According to HSE06+D3(BJ), a 2D sheet of BiClTe (uniaxially strained by +1.6% along a shortest lattice vector, transverse dimensions unchanged) has a theoretical band gap of 2.42 eV.